Computed values

DFT-PBEsol predicts that a sheet of MoPtSe3Te (remark: doubtful) has a CBM depth below vacuum of 5.15 eV.

HSE06@PBE predicts that a sheet of Bi3SbTe6 has a CBM depth below vacuum of 4.28 eV.

HSE06@PBE predicts that a sheet of In3Al2GaSe6 (+1.5% uniaxial strain along a shortest lattice vector) (remark: doubtful) has a CBM depth below vacuum of 4.31 eV.

DFT (LDA) gives a sheet of PbSe a CBM depth below vacuum of 3.48 eV.

DFT (LDA) predicts that a sheet of MoTe2 (molybdenum ditelluride) has a CBM depth below vacuum of 3.91 eV.

DFT-PBEsol predicts that a sheet of Sn2SeTe (+2% biaxial strain in its plane) (remark: doubtful: the k-points may have missed a band edge, or a crossing of bands) has a CBM depth below vacuum of 3.60 eV.

DFT-PBEsol gives a sheet of Br4CdPb (strained +0.5% along both in-plane axes) a CBM depth below vacuum of 3.75 eV.

DFT-PBEsol gives a sheet of HfS6SnZr a CBM depth below vacuum of 5.96 eV.